First-principles data

* the gas-phase dissociative ionization e⁻ + Mo(OEt) → Mo⁺ + OEt + 2 e⁻: B2GP-PLYP-D3(BJ)//ωB97X-D3(BJ) (remark: not checked against measurements; a structure keeps a stray imaginary mode) thermochemical threshold energy at 0 K 10.12 eV
* electron-impact fragmentation of RhH2Cl gas into a rearranged RhHCl⁺ cation and the atomic anion H⁻: ωB97M-V//ωB97X-D3(BJ) (remark: not checked against measurements; unsure, as CCSD(T) disagrees; a species has a lower, rearranged form) thermochemical threshold energy at 0 K 9.75 eV
* gas-phase dissociative electron attachment e⁻ + In(Me-amd) → In⁻ + Me-amd, Me-amd: N,N'-dimethylacetamidinato: r2SCAN-D4//ωB97X-D3(BJ) (remark: not checked against measurements; an atom's spin-orbit lowering may be too small) thermochemical threshold energy at 0 K 2.67 eV
* gas-phase electron-impact dissociative ionization e + ZnBrI → ZnBr⁺ + I + 2e: CCSD(T)//ωB97X-D3(BJ) (remark: not checked against measurements) thermochemical threshold energy at 0 K 11.90 eV
* gas-phase dissociative ionization e⁻ + AlMe2(OMe) → AlMe(OMe) + CH3⁺ + 2 e⁻: r2SCAN-D4//ωB97X-D3(BJ) (remark: not checked against measurements) thermochemical threshold energy at 0 K 13.39 eV
* gas-phase dissociative electron attachment e⁻ + SnH2Et2 → SnHEt2 + H⁻: PBE0-D3(BJ)//ωB97X-D3(BJ) (remark: not checked against measurements) thermochemical threshold energy at 0 K 2.51 eV
* the gas-phase dissociative ionization e⁻ + SiH2(py) → SiH(py)⁺ + H + 2 e⁻, py: pyridine: ωB97M-V//ωB97X-D3(BJ) (remark: not checked against measurements) thermochemical threshold energy at 0 K 8.86 eV
* the gas-phase dissociative electron attachment e⁻ + ZnHF → ZnF⁻ + H: B2GP-PLYP-D3(BJ)//ωB97X-D3(BJ) (remark: not checked against measurements) thermochemical threshold energy at 0 K 1.45 eV